compound	symmetry	case	theory	remark	principal ¹¹⁵In hyperfine coupling constant of smallest magnitude [MHz]	¹¹⁵In A-tensor principal component (middle in magnitude) [MHz]	A(¹¹⁵In) principal value (largest in magnitude) [MHz]
bixbyite In2O3	Ia-3	Al on In's site next to Mg on In's site, charge 0, spin 1/2, on the In site with 6 O at a mean 2.18 Å and the In site with 6 O at a mean 2.19 Å, about C1 symmetry, nucleus: In with 6 O at 2.12 to 2.26 Å, 2.26 Å from the atom with the most spin	HSE06 hybrid DFT	a lower, rearranged state exists; the isotropic part lacks core polarization	-101	-101	-109